crystal	case	theory	remark	reaction energy (each species adsorbed separately) [eV]
the reaction SiH3CH3* → SiH2CH3* + H* on Si-terminated CoSi2(111) precovered with 6.3 CH2CHCH2 per nm²	1.12 nm² cell	rev-vdW-DF2	not checked against measurements; the surface itself rearranges; the layer rearranges into a higher form than its reference, and a lower one may exist; the search may have missed a lower arrangement of the layer	0.63